* potassium hexahydridosilicate (Fm-3m, no. 225), neutral Vac_{Si}, 36-atom supercell, referenced to the pure elements: BLYP formation energy E_f 1.84 eV